Simulation summary

1. UCo2Pt2Sn (P-4m2), 2 + 2 superlattice: PBEsol (remark: doubtful) D_calc 15.02 g/cc, mean nearest-neighbour distance 2.581 Å, a-axis lattice constant 5.216 Å, c-axis length 7.028 Å, average distance d_avg from Co to the 6 nearest atoms 2.505 Å, average distance d_avg from Pt to the 6 nearest atoms 2.630 Å
2. rhombohedral TiVN2 (No. 166), 2 + 2 superlattice: r2SCAN D_calc 5.796 g/cc, mean nearest-neighbour distance 2.074 Å, a-axis lattice constant 2.956 Å, c-axis length 28.81 Å, average distance d_avg from Ti to the 6 nearest atoms 2.103 Å, average distance d_avg from V to the 6 nearest atoms 2.071 Å
3. trigonal Zr3Ti3CN2 (No. 157), 1 + 1 superlattice: PBEsol D_calc 5.897 g/cc, mean nearest-neighbour distance 2.148 Å, a-axis lattice constant 5.427 Å, c-axis length 5.049 Å, average distance d_avg from Zr to the 3 nearest atoms 2.254 Å, average distance d_avg from Ti to the 3 nearest atoms 2.101 Å
4. SrMg2CuIn (I4mm): PBEsol D_calc 4.274 g/cc, mean nearest-neighbour distance 2.816 Å, a-axis lattice constant 4.464 Å, c-axis length 12.27 Å, average distance d_avg from Sr to the 16 nearest atoms 3.606 Å
5. Fe2Co4ZnSi (P4/nmm), 2 + 2 superlattice: PBEsol D_calc 8.436 g/cc, mean nearest-neighbour distance 2.388 Å, a-axis lattice constant 3.930 Å, c-axis length 11.24 Å, average distance d_avg from Zn to the 8 nearest atoms 2.444 Å, average distance d_avg from Si to the 8 nearest atoms 2.388 Å
6. tetragonal CaIrPtGe2 (No. 129): r2SCAN D_calc 10.40 g/cc, mean nearest-neighbour distance 2.635 Å, a-axis lattice constant 4.185 Å, c-axis length 10.44 Å, average distance d_avg from Ge to the 4 nearest atoms 2.495 Å
7. orthorhombic InAg3Sb (No. 59): r2SCAN D_calc 8.874 g/cc, mean nearest-neighbour distance 2.896 Å, a-axis lattice constant 3.320 Å, cell length b 5.849 Å, c-axis length 10.80 Å, average distance d_avg from Ag to the 9 nearest atoms 2.951 Å
8. monoclinic ordered Ba0.5Sr0.5Sb2 (No. 6), 1 + 1 superlattice: r2SCAN D_calc 5.719 g/cc, mean nearest-neighbour distance 3.111 Å, a-axis lattice constant 5.055 Å, cell length b 4.363 Å, c-axis length 9.540 Å, angle β between the conventional lattice vectors a and c 100.7 degrees